RPBE//r2SCAN+rVV10 gives the etch step (*Si)(*SiF)2SiF + H2O(g) → (*Si)(*SiF)2Si(OH) + HF(g) (H2O replacing F) on Si(110) surface with each topmost Si atom bonded to one F atom (lateral cell size: 1.25 nm²) (remark: r2SCAN+rVV10 missed its lab check on barriers) an activation barrier relative to the adsorbed reactants of 1.39 eV, a saddle-point energy relative to the separated-reactant asymptote of 1.41 eV and an activation energy of the reverse reaction starting from the adsorbed products of 0.32 eV.

RPBE//r2SCAN+rVV10 gives the reaction C2H5* → H* + C2H4(g) (β-hydride elimination; the group's β H atom goes to a surface As atom that is bonded to its site) at a threefold atom at the trench's edge and the dimer atom that it bears (In-C2H5 and bare As) on β2(2×4) reconstruction of otherwise bare InAs(001) (2.96 nm² simulation cell) (remark: not checked against measurements) a forward activation energy, maximum minimum-to-transition-state rise of 1.35 eV and a reverse reaction barrier relative to the adsorbed product state of 0.47 eV.

RPBE//r2SCAN+rVV10 gives the etch step (*Ge)(*Si)GeF2 + HF(g) → (*Si)GeF3 + *GeH (HF breaking the Ge-Ge back bond; once the site has reacted with 1 F2) on F-terminated Si₀.₅Ge₀.₅(100)-(2×1) with one F per dimer atom (the Ge atom with initial neighbours F 1.72 Å, F 1.78 Å, Si 2.40 Å, Ge 2.43 Å, cleaving its 2.43 Å bond, 1.22 nm² slab cell) (remark: r2SCAN+rVV10 missed its lab check on barriers; one random arrangement of the alloy) an activation barrier relative to the adsorbed reactants of 1.92 eV, a saddle-point energy relative to the separated-reactant asymptote of 1.83 eV and a reverse barrier of 1.32 eV.

HSE06-D3(BJ)//r2SCAN+rVV10 gives the etch step (*N)2(*NH)Si(NH2) + HF(g) → (*N)2(*NH)SiF + NH3(g) (HF replacing NH2) on NH₂/NH-terminated a-Si₃N₄ (4.3 NH₂ nm⁻², 4.3 NH nm⁻²) (initial d(Si-N) = 1.71, 1.71, 1.81, 1.85 Å at the reacting Si, 1.71 Å bond broken, cell area 1.16 nm²) (remark: r2SCAN+rVV10 missed its lab check on barriers; a proton is already shared or passed in the adsorbed state; its edge-sharing tetrahedra may be unusually reactive; one patch of a glass that a learned potential made; one site of one small amorphous model; other bonds change too; the surface is metastable, as it has a lower form) an activation barrier relative to the adsorbed reactants of 1.08 eV.

rev-vdW-DF2//r2SCAN+rVV10 predicts that the reaction H2(g) + Cl* → H* + HCl(g) (exchange with a surface group; the molecule's H atom bonds to the surface group's Cl atom, and the rest of the molecule stays on the surface) at a surface Ga atom on (110) surface of GaP, otherwise clean (H* on a neighboring P, 1.25 nm² periodic cell) (remark: not checked against measurements; the saddle covers only part of the step) has an activation barrier from the start of the path of 0.74 eV, a saddle-point energy relative to the reactant asymptote of 0.64 eV, a reverse barrier (from the adsorbed state) of 0.75 eV and an overall ΔE‡ including the desorption step (greatest rise from any state to any that follows it) of 1.17 eV.

HSE06-D3(BJ)//r2SCAN+rVV10 with a ωB97M-V cluster correction predicts that the reaction O-H* + SiHMe3 → O-SiMe3* + H2 (first ligand exchange) on hydroxylated α-cristobalite SiO₂(101) (single silanols, 4.9 OH/nm²) (computational cell spanning 1.63 nm^2) (remark: r2SCAN+rVV10 missed its lab check on barriers) has an energy barrier relative to the adsorbed reactants of 1.73 eV, a saddle-point energy relative to the reactant asymptote of 1.28 eV, a reverse barrier height measured from the adsorbed product state of 2.79 eV and an overall ΔE‡ including the desorption step (greatest rise from any state to any that follows it) of 1.73 eV.

HSE06-D3(BJ)//r2SCAN+rVV10 predicts that the reaction OH* + AcOH → OAc* + H2O (surface group's replacement) on hydroxylated β-Ga₂O₃(010) with a terminal-OH coverage of 5.8 per nm² and a bridging-OH coverage of 5.8 per nm² (1.37 nm² simulation cell) (remark: not checked against measurements) has an activation barrier relative to the adsorbed state of 0.00 eV, a ΔE_TS with reactants at infinite separation as reference of -1.23 eV, a reverse reaction barrier relative to the adsorbed product state of 0.01 eV and an E_a,overall incl. desorption (largest energy increase from any state to a later one) of 0.64 eV.

r2SCAN on r2SCAN+rVV10 geometries predicts that the reaction Si-O + HF → Si-F + H-O of one molecule with one Si-O bond in amorphous La2Si2O7 (at the bond with the lowest transition state found) (remark: barely checked against measurements; a learned potential made the glass; probably about 0.2 eV too low, to judge by coupled cluster on molecules; the search is unsure in glasses with a metal; the molecule may have easier ways to react; the attacked bond doesn't fully break; includes the molecule's move from another atom, where it may react more easily) has an E_act with respect to the molecule's most favorable state next to the bond of 0.02 eV.

r2SCAN+rVV10 gives the reaction ZnEt* → Zn* + Et* (further dissociation; following ZnEt2 → ZnEt* + Et*; the grafted Zn is bonded to three Al of the surface) on clean (111) surface of Al (1.10 nm² simulation cell) (remark: not checked against measurements) an energy barrier of 0.71 eV and a reverse barrier of 0.31 eV.

r2SCAN+rVV10 predicts that the reaction N-H* + ZrCp(NMe2)3 → N-Zr(C5H5)(NMe2)2* + HNMe2 (first ligand exchange) on TiN(111), with a full layer of NH in the places of the next N (0.93 nm² cell) (remark: this method missed its lab check on barriers; a lower path may exist; crowded by its periodic images) has an activation barrier relative to the adsorbed state of 1.47 eV, a ΔE_TS with reactants at infinite separation as reference of 0.51 eV and a reverse reaction barrier relative to the adsorbed product state of 0.13 eV.

rev-vdW-DF2//r2SCAN+rVV10 predicts that the reaction CH3* + H* → CH4(g) (recombinative desorption) at an adatom and the nearest rest atom (Ge-CH3 and Sn-H) on otherwise clean Ge(111)-2×2 with adatoms (1.66 nm² simulation cell) (remark: r2SCAN+rVV10 missed its lab check on barriers) has an energy barrier of 1.83 eV and a reverse reaction barrier relative to the adsorbed product state of 2.40 eV.

r2SCAN+rVV10 predicts that the reaction Al-N + H2 → Al-H + H-N of one molecule with one Al-N bond in Al₃O₃N glass (at the bond with the lowest-energy activated complex found) (remark: barely checked against measurements; a learned potential made the glass; probably about 0.2 eV too low, to judge by coupled cluster on molecules; the search is unsure in glasses with a metal) has an E_act with respect to the molecule's most favorable state next to the bond of 0.56 eV.

rev-vdW-DF2//r2SCAN+rVV10 predicts that the reaction O-H* + O-Ti(OiPr)3* → (O)2Ti(OiPr)2* + iPrOH (later ligand exchange; following O-H* + Ti(OiPr)4 → O-Ti(OiPr)3* + iPrOH; the grafted Ti is bonded to two O and one OH of the surface) on amorphous Ta₂O₅ with 4.7 OH/nm² (1.27 nm² simulation cell) (remark: r2SCAN+rVV10 missed its lab check on barriers; one patch of a glass that a learned potential made) has an activation barrier from the start of the path of 0.16 eV and a reverse reaction barrier relative to the adsorbed product state of 0.12 eV.

HSE06-D3(BJ)//r2SCAN+rVV10 with a ωB97M-V cluster correction predicts that the etch step (*Ge)3Ge(NH2) + H2O(g) → (*Ge)2Ge(NH2)(OH) + *GeH (H2O breaking the Ge-Ge back bond) on Ge(111) surface with each topmost Ge atom bonded to one H atom (lateral cell size: 1.25 nm²) (remark: r2SCAN+rVV10 missed its lab check on barriers) has an activation barrier relative to the adsorbed reactants of 2.30 eV, a saddle-point energy relative to the separated-reactant asymptote of 1.99 eV and a reverse barrier of 1.22 eV.

HSE06-D3(BJ)//r2SCAN+rVV10 predicts that the reaction Al(CH3)3(g) → Al(CH3)2* + CH3* (dissociative adsorption) at the two atoms of one dimer (bare As and bare As) on clean AlAs(001)-c(4×4)β (centrally placed dimer of its block, 1.28 nm² slab cell) (remark: r2SCAN+rVV10 missed its lab check on barriers) has an energy barrier relative to the adsorbed reactants of 1.38 eV, a saddle-point energy relative to the reactant asymptote of 0.57 eV, a reverse barrier of 2.01 eV and an overall barrier E_b (biggest climb from any state to a downstream state in the energy diagram) of 1.38 eV.

rev-vdW-DF2//r2SCAN+rVV10 gives the reaction SiH2(g) + NH2* → NH(SiH3)* (insertion in a surface bond) at a surface In atom on InN(0001) with H background coverage around the reaction site (H on 3 of every 4 surface atoms, including a neighbouring In, 1.30 nm² slab cell) (remark: not checked against measurements; a higher saddle may lie on the way; the surface rearranged as it relaxed) an activation barrier relative to the adsorbed state of 3.15 eV and a reverse barrier of 2.39 eV.

rev-vdW-DF2//r2SCAN+rVV10 predicts that the reaction NH2* + MeOH → OMe* + NH3 (surface group's replacement) on GaN(101̄0) terminated by Ga–NH₂ and N–H groups (one per surface Ga and N, respectively) (computational cell spanning 0.99 nm^2) (remark: not checked against measurements) has an energy barrier relative to the adsorbed reactants of 0.95 eV, a saddle-point energy relative to the reactant asymptote of 0.34 eV and a reverse barrier height measured from the adsorbed product state of 0.96 eV.

ωB97M-V//r2SCAN+rVV10 predicts that the ligand transfer F* + Al(C2H5)3 → C2H5* + AlF(C2H5)2, which hands C2H5 to a top Hf atom (originally bonded to 6 F) on HfF4(100) (1.52 nm² cell) (remark: r2SCAN+rVV10 missed its lab check on barriers; a higher saddle may lie on the way) has an activation barrier relative to the adsorbed state of 0.20 eV, a saddle-point energy relative to the separated reactants of -1.55 eV, a reverse activation energy from an intermediate of 0.49 eV and an E_a,overall (largest rise from any state to a later one, incl. desorption) of 2.13 eV.

RPBE//r2SCAN+rVV10 gives the etch step CH2F2(g) → CH2F (on 1 P) + F (on 1 In) (CH2F2 breaking its C-F bond) on InP(110) at zero adsorbate coverage (in-plane supercell area: 1.47 nm2) (remark: not checked against measurements) an activation barrier relative to the adsorbed state of 1.07 eV, a saddle-point energy relative to the separated reactants of 1.12 eV, a reverse barrier of 1.68 eV and a largest cumulative energy rise between any state and a later one on the reaction pathway of 1.12 eV.

r2SCAN+rVV10 predicts that the ligand transfer O* + BF3 → O-BF2* + F*, which hands F to a top Zr atom (originally bonded to 6 O) on bare monoclinic ZrO2(-111) (1.33 nm² cell) (remark: not checked against measurements; a higher saddle may lie on the way; the ligand ends on another atom; the saddle covers only a later part of the step) has an activation barrier relative to the adsorbed state of 0.28 eV and a saddle-point energy relative to the separated reactants of -2.20 eV.

RPBE//r2SCAN+rVV10 gives the etch step COF2(g) → COF (on 1 Al and 1 O) + F (on 1 Al), with the surface's O-Al parted (COF2 breaking its C-F bond) on bare a-Al₂O₃ (lateral cell size: 1.11 nm²) (remark: not checked against measurements; one patch of a glass that a learned potential made; the path starts from an adduct; the saddle covers only a later part of the step) an activation barrier relative to the adsorbed reactants of 0.02 eV and a saddle-point energy relative to the separated-reactant asymptote of -0.78 eV.

PBE0-D3(BJ) on r2SCAN+rVV10 geometries gives the reaction La-O + H2O → La-OH + H-O of one molecule with one La-O bond in La₂Hf₂O₇ glass (for one 2.42 Å bond chosen for a low-energy transition state, attacked La bonded to 6 O, leaving O bonded to 1 Hf and 2 La at 104° and 131° to that bond) (remark: barely checked against measurements; a learned potential made the glass; other bonds change too; probably about 0.2 eV too low, to judge by coupled cluster on molecules; the search is unsure in glasses with a metal; next to no barrier is left with zero-point energy; the attacked bond doesn't fully break) an E_act with respect to the molecule's most favorable state next to the bond of 0.10 eV.

r2SCAN+rVV10 gives the ligand transfer F* + SiCl(CH3)3 → Cl* + SiF(CH3)3, which hands Cl to a top Mg atom (originally bonded to 5 F) on MgF2(110) (1.58 nm² cell) (remark: this method missed its lab check on barriers) an activation barrier relative to the adsorbed state of 0.96 eV, a saddle-point energy relative to the separated reactants of -0.07 eV and an activation energy of the reverse reaction, measured from the adsorbed products of 0.62 eV.

PBE0-D3(BJ) on r2SCAN+rVV10 geometries predicts that the reaction Si-O + H2S → Si-SH + H-O of one molecule with one Si-O bond in amorphous Si2N2O (at one 1.61 Å bond picked as typical, with the attacked Si bonded to 1 O and 3 N, and the leaving O to 2 Si at an angle of 163° to the bond) (remark: barely checked against measurements; a learned potential made the glass; other bonds change too; probably about 0.2 eV too low, to judge by coupled cluster on molecules; the highest of 2 saddles; includes the molecule's move from another atom, where it may react more easily; a higher saddle may lie on the way) has an E_act with respect to the molecule's most favorable state next to the bond of 2.52 eV.